* Br₆Ca₂InNa in R3, no. 146: r²SCAN a-axis lattice constant 7.639 Å, cell parameter along the c axis 19.80 Å, theoretical density 3.472 g/cm^3, average nearest-neighbor distance 2.929 Å, Ca–neighbour distance averaged over the 6 closest atoms 2.899 Å